Calculated properties

Task: estimate the r2SCAN+SOC result for triclinic SbICl₆ [P-1, #2].
Answer: r2SCAN gap with the coupling 1.35 eV

Task: estimate the r2SCAN+rVV10 result for monoclinic HgBe₂Br₆ [C2/c, #15].
Answer: field gradient Vzz (Be) -0.125 ×10²¹ V/m², field gradient's asymmetry (Be) 0.93, quadrupole coupling size (Be) 0.159 MHz and highest NQR line (Be) 0.090 MHz

Task: estimate the r2SCAN+rVV10 result for InSn3Bi [Pnma].
Answer: band centre from the Fermi level (filled shells, Sn 5p) -3.23 eV, electrons per atom (filled shells, Bi 6s) 1.8, band centre from the Fermi level (filled shells, Bi 6s) -10.80 eV, electrons per atom (filled shells, Bi 6p) 3.1 and band centre from the Fermi level (filled shells, Bi 6p) -2.77 eV

Task: estimate the r2SCAN meta-GGA result for Ba4CaF10 [I4/m].
Answer: elastic constant (C16) 1.0 GPa

Q: What does r2SCAN meta-GGA give for CaMg4Cu2 [P42/mnm]?
A: The states at the Fermi level per eV per atom of its element (Ca 3d) is 0.56 and the states at the Fermi level per eV per atom of its element (Cu 3d) is 0.047.

Q: What does r2SCAN+U give for rhombohedral NiSc₂SnO₆ [R3, #146]?
A: The volume is 11 Å³ per atom.

Q: What does r2SCAN meta-GGA give for cubic Pd₂AuIn [Fm-3m, #225]?
A: The interband ε2 (3 eV) is 7.3 and the interband ε2 (5 eV) is 4.7.

Task: estimate the r2SCAN meta-GGA result for triclinic BaCuIrO₅ [P-1, #2].
Answer: bulk modulus 68 GPa